Simulation summary

[GGA-PBEsol] HfMoCP (No. 156): ⟨ρλ⟩ (orientational average) = 17.91 10⁻¹⁶ Ω m², basal-plane ρλ = 12.70 10⁻¹⁶ Ω m², ρλ along the c-axis = 99.32 10⁻¹⁶ Ω m², Poisson's ratio (Voigt–Reuss–Hill average) = 0.263, polycrystalline longitudinal sound velocity = 6.282 km s⁻¹, isotropic aggregate VS = 3.563 km s⁻¹
[GGA-PBEsol] TiHfCO (No. 123): ⟨ρλ⟩ (orientational average) = 8.145 10⁻¹⁶ Ω m², basal-plane ρλ = 7.566 10⁻¹⁶ Ω m², ρλ along the c-axis = 9.617 10⁻¹⁶ Ω m², Poisson's ratio (Voigt–Reuss–Hill average) = 0.246, polycrystalline longitudinal sound velocity = 6.864 km s⁻¹, isotropic aggregate VS = 3.985 km s⁻¹
[GGA-PBEsol] ZrWN (P3m1), on the lattice of ZrWC: ⟨ρλ⟩ (orientational average) = 11.59 10⁻¹⁶ Ω m², basal-plane ρλ = 12.09 10⁻¹⁶ Ω m², ρλ along the c-axis = 10.70 10⁻¹⁶ Ω m², Poisson's ratio (Voigt–Reuss–Hill average) = 0.282, polycrystalline longitudinal sound velocity = 5.570 km s⁻¹, isotropic aggregate VS = 3.068 km s⁻¹
[GGA-PBEsol] Ta2RuCu (No. 139): ⟨ρλ⟩ (orientational average) = 8.080 10⁻¹⁶ Ω m², basal-plane ρλ = 8.086 10⁻¹⁶ Ω m², ρλ along the c-axis = 8.068 10⁻¹⁶ Ω m², Poisson's ratio (Voigt–Reuss–Hill average) = 0.382
[GGA-PBEsol] Hf2CP (No. 164): ⟨ρλ⟩ (orientational average) = 13.99 10⁻¹⁶ Ω m², basal-plane ρλ = 12.66 10⁻¹⁶ Ω m², ρλ along the c-axis = 17.70 10⁻¹⁶ Ω m², Poisson's ratio (Voigt–Reuss–Hill average) = 0.310, polycrystalline longitudinal sound velocity = 5.114 km s⁻¹, isotropic aggregate VS = 2.683 km s⁻¹
[GGA-PBEsol] TiRu2Cu (No. 123): ⟨ρλ⟩ (orientational average) = 7.087 10⁻¹⁶ Ω m², basal-plane ρλ = 6.965 10⁻¹⁶ Ω m², ρλ along the c-axis = 7.342 10⁻¹⁶ Ω m², Poisson's ratio (Voigt–Reuss–Hill average) = 0.345, polycrystalline longitudinal sound velocity = 5.946 km s⁻¹, isotropic aggregate VS = 2.894 km s⁻¹
[GGA-PBEsol] LiCu2 (No. 191): ⟨ρλ⟩ (orientational average) = 8.223 10⁻¹⁶ Ω m², basal-plane ρλ = 9.027 10⁻¹⁶ Ω m², ρλ along the c-axis = 6.981 10⁻¹⁶ Ω m², Poisson's ratio (Voigt–Reuss–Hill average) = 0.381
[GGA-PBEsol] AuCu2In (No. 164): ⟨ρλ⟩ (orientational average) = 8.821 10⁻¹⁶ Ω m², basal-plane ρλ = 7.935 10⁻¹⁶ Ω m², ρλ along the c-axis = 11.36 10⁻¹⁶ Ω m², Poisson's ratio (Voigt–Reuss–Hill average) = 0.412, polycrystalline longitudinal sound velocity = 3.541 km s⁻¹, isotropic aggregate VS = 1.373 km s⁻¹